Calculated properties

## V_O–S complex near the a-SiO2/a-InGaZnO4 interface, 0.3 Å deep in a-SiO2, measured from interface 1
HISS results
remark: one site in one model; a metastable level in HSE06; the passivant doesn't stay bonded at the defect; includes a wider rearrangement of the stack; its depth differs with its charge; the same calculation in HSE06 missed its lab check
+4/+3 CTL referenced to the VBM of amorphous InGaZnO4: 2.91 eV